Simulation summary

According to HSE06 on r2SCAN geometries, InGaZnO4 (R3m) with S on 2.78% of the O sites (1.4×10²¹ cm⁻³) (crystal with Ga and Zn in separate layers, periodic array of neutral dopants, site beside 1 Ga and 3 Zn, at the undoped r2SCAN lattice, site symmetry m, no spin-orbit coupling) (remark: not checked against measurements; another form is close in energy, and other methods may prefer it) has an impurity potential seen by electrons 1.51 eV from EC at a crystal momentum transfer of 0.73 Å⁻¹ (rms matrix element × V_cell) of 18 eV Å³.

At the HSE06 on r2SCAN geometries level, BP (F-43m) with a substitutional silicon concentration of 1.3×10²¹ cm⁻³ (3.12% of the boron sublattice) (neutral dopants arranged periodically, fixed undoped r2SCAN cell, without spin-orbit interaction) (remark: not checked against measurements) shows an impurity potential seen by electrons 0.04 eV from EC at a crystal momentum transfer of 0.69 Å⁻¹ (rms matrix element × V_cell) of 9 eV Å³.

At the LAK on r2SCAN geometries level, Zn2SnO4 (P4122) with 3.12% of the O sites occupied by F (1.5×10²¹ cm⁻³) (ordered neutral dopant array, site next to 3 zinc and 1 tin atoms, undoped r2SCAN cell, site symmetry 1, no spin-orbit coupling) (remark: not checked against measurements; another form is close in energy, and other methods may prefer it) shows an impurity potential seen by electrons 1.69 eV from EC at a crystal momentum transfer of 0.81 Å⁻¹ (rms matrix element × V_cell) of 15 eV Å³.

According to TASK on r2SCAN geometries, O-doped InN (P63mc, 2.78% of N sites substituted, 8.9×10²⁰ cm⁻³) (neutral dopants arranged periodically, fixed undoped r2SCAN cell, without spin-orbit interaction) (remark: not checked against measurements) has an impurity potential seen by electrons 1.44 eV from EC at a crystal momentum transfer of 0.55 Å⁻¹ (rms matrix element × V_cell) of 37 eV Å³.

At the r²SCAN level, anatase TiO2 (I41/amd) with Ce on 1.56% of the Ti sites (4.6×10²⁰ cm⁻³) (periodic array of neutral dopants, at the undoped r2SCAN lattice, no spin-orbit coupling) (remark: not checked against measurements) shows an impurity potential seen by electrons 0.12 eV from EC at a crystal momentum transfer of 0.66 Å⁻¹ (rms matrix element × V_cell) of 67 eV Å³.

At the TASK on r2SCAN geometries level, I-doped β-Ga2O3 (C2/m, 5.56% of O sites substituted, 3.2×10²¹ cm⁻³) (neutral dopants repeated periodically, site with 3 Ga neighbors of which 1 tetrahedral, r2SCAN lattice constants of the undoped host, SOC neglected) (remark: not checked against measurements) shows an impurity potential seen by electrons 1.74 eV from EC at a crystal momentum transfer of 0.87 Å⁻¹ (rms matrix element × V_cell) of 86 eV Å³.

At the TASK on r2SCAN geometries level, cubic BN (F-43m) doped with S on 3.12% of the N sites (2.7×10²¹ cm⁻³) (neutral dopants arranged periodically, fixed undoped r2SCAN cell, without spin-orbit interaction) (remark: not checked against measurements) shows an impurity potential seen by electrons 0.00 eV from EC at a crystal momentum transfer of 1.74 Å⁻¹ (rms matrix element × V_cell) of 9 eV Å³.

At the HSE06 on r2SCAN geometries level, lanthanum-doped R3m InGaZnO4 with a dopant concentration of 1.4×10²¹ cm⁻³ (11.1% of the indium sites) (gallium and zinc occupying different crystal layers, neutral dopant superlattice, r2SCAN cell parameters of the undoped host, SOC excluded) (remark: not checked against measurements) shows an impurity potential seen by electrons 1.51 eV from EC at a crystal momentum transfer of 0.73 Å⁻¹ (rms matrix element × V_cell) of 20 eV Å³.